DFT results

r2SCAN+rVV10 run on SrTiO3 glass, reaction Sr-O + NH3 → Sr-NH2 + H-O of one molecule with one Sr-O bond, at one 2.61 Å bond picked for a low product, with the attacked Sr bonded to 8 O, and the leaving O to 1 Ti and 3 Sr at angles of 87°, 104° and 159° to the bond, with the molecule beside it, before it reacts (remark: a learned potential made the glass; other bonds change too) finished: r(Sr_attacked–O_leaving) = 2.66 Å, distance from the molecule-derived N to the attacked Sr site = 2.93 Å, distance of the transferred hydrogen atom from the molecule's nitrogen atom = 1.04 Å, d(O_leaving–H_transferred) = 1.80 Å